## GeBiTe2 (11-20) (R-3m, No. 166), 4.1-Å-thick slab
GGA-PBEsol results
work function: 4.17 eV

## MoSi (P213), (001) surface, 7.3 Å film
LDA results
work function: 4.64 eV